DFT results

Formula, Symmetry, System, Method, Result
InCuO, "Pma2, #28", under an applied pressure of 4 GPa, DFT-PBE, density ρ 6.784 g cm⁻³; mean distance to the closest neighbouring atom 2.034 Å; shortest O–X distance (X in the first shell) 1.833 Å; longest O–X distance (X = first-shell neighbor) 1.858 Å; change in cell volume -12.52 %
PbTiS3, "Pm-3m, #221", -, PET-OMAD-S (machine-learned potential), cell volume per atom 20.8 A^3/atom
ordered HgSe0.5Te0.5, "R3m, #160", keeping the Cd2SeTe lattice, DFT-PBE, lowest Γ-point phonon frequency excluding acoustic modes (imaginary reported as negative) 18.04 cm-1
SiTi, I-4m2, -, WC, cell volume per atom 15.6 A^3/atom